{"formula": "non-crystalline AlF3", "case": "reaction Al* + 3 F* + CO(g) → Al vacancy + AlF3(CO)(g) at a top Al atom (originally bonded to 5 F), lateral cell area of 1.39 nm²", "xc": "r²SCAN+rVV10", "remark": "not checked against measurements; one site of one small amorphous model", "overall reaction energy per atom removed [eV]": 3.65}
{"formula": "β-ZrF4(100) with one added ZrF4 unit", "case": "reaction Zr* + 4 F* + 2 H2O(g) → ZrF2(OH)2(g) + 2 HF(g) at the added Zr atom (originally bonded to 6 F), 1.54 nm² cell", "xc": "HSE06-D3(BJ)//r²SCAN+rVV10", "remark": "r2SCAN+rVV10 missed its lab check on which materials etch", "overall reaction energy per atom removed [eV]": 2.64}
{"formula": "fluorinated (-111) facet of m-ZrO2 carrying 18.0 F per square nanometre", "case": "reaction Zr* + 4 F* + 4 HCl(g) → Zr vacancy + ZrCl4(g) + 4 HF(g) at a top Zr atom (originally bonded to 6 F; already out on the surface, 6.4 Å from its lattice site), with surface reconstruction, 1.33 nm² surface cell", "xc": "ωB97M-V//r²SCAN+rVV10", "remark": "r2SCAN+rVV10 missed its lab check on which materials etch; the surface has many rebuilt forms, and lower ones may exist; the surface is metastable, as it has a lower form", "overall reaction energy per atom removed [eV]": 3.41}
{"formula": "sixfold-coordinated site on GaF3(01-12)", "case": "reaction Ga* + 3 F* + 3 HNMe2(g) → Ga vacancy + Ga(NMe2)3(g) + 3 HF(g) at a top Ga atom (originally bonded to 6 F), lateral cell area of 2.01 nm²", "xc": "ωB97M-V//r²SCAN+rVV10", "remark": "r2SCAN+rVV10 missed its lab check on which materials etch", "overall reaction energy per atom removed [eV]": 5.80}
{"formula": "LaCl3(10-10)", "case": "reaction La* + 3 Cl* + 2 Htfac(g) → La vacancy + LaCl(tfac)2(g) + 2 HCl(g) (tfac = trifluoroacetylacetonate) at a top La atom (originally bonded to 8 Cl), lateral cell area of 1.96 nm²", "xc": "HSE06-D3(BJ)//r²SCAN+rVV10", "remark": "r2SCAN+rVV10 missed its lab check on which materials etch", "overall reaction energy per atom removed [eV]": 4.24}
{"formula": "bulk HfF4", "sg": "C2/c", "case": "etch reaction HfF4(s) + 2 THF(g) → HfF4(THF)2(g)", "xc": "HSE06-D3(BJ)//r²SCAN+rVV10", "remark": "only r2SCAN+rVV10 has a lab check's verdict", "overall reaction energy per atom removed [eV]": 0.59}
{"formula": "β-PbF2(111)", "case": "reaction Pb* + 2 F* + 2 SiI4(g) → Pb vacancy + PbI2(g) + 2 SiFI3(g) at a top Pb atom (originally bonded to 7 F), 1.35 nm² cell", "xc": "ωB97M-V//r²SCAN+rVV10", "remark": "r2SCAN+rVV10 missed its lab check on which materials etch; may include a rearrangement of the surface; the vacancy's form may be peculiar to r2SCAN+rVV10", "overall reaction energy per atom removed [eV]": 0.39}
{"formula": "CaF2(111)", "case": "reaction Ca* + 2 F* + 2 SiI4(g) → Ca vacancy + CaI2(g) + 2 SiFI3(g) at a top Ca atom (originally bonded to 7 F), lateral cell area of 1.52 nm²", "xc": "rev-vdW-DF2//r²SCAN+rVV10", "remark": "r2SCAN+rVV10 missed its lab check on which materials etch", "overall reaction energy per atom removed [eV]": 4.61}
{"formula": "NiF2(110)", "case": "reaction Ni* + 2 F* + NH3(g) → Ni vacancy + NiF2(NH3)(g) at a top Ni atom (originally bonded to 5 F), lateral cell area of 1.20 nm²", "xc": "HSE06-D3(BJ)//r²SCAN+rVV10", "remark": "not checked against measurements", "overall reaction energy per atom removed [eV]": 3.89}
{"formula": "solid MnCl2", "sg": "R-3m", "case": "etch reaction MnCl2(s) + CNCH3(g) → MnCl2(CNCH3)(g)", "xc": "r²SCAN+rVV10", "overall reaction energy per atom removed [eV]": 1.29}
{"formula": "solid PdCl2", "sg": "Pnnm", "case": "etch reaction PdCl2(s) + 2 H2(g) → PdH2(g) + 2 HCl(g)", "xc": "HSE06-D3(BJ)//r²SCAN+rVV10", "remark": "only r2SCAN+rVV10 has a lab check's verdict", "overall reaction energy per atom removed [eV]": 3.16}
{"formula": "bulk ScF3", "sg": "Pm-3m", "case": "etch reaction ScF3(s) + 3 NH3(g) → Sc(NH2)3(g) + 3 HF(g)", "xc": "RPBE//r²SCAN+rVV10", "remark": "only r2SCAN+rVV10 has a lab check's verdict", "overall reaction energy per atom removed [eV]": 6.58}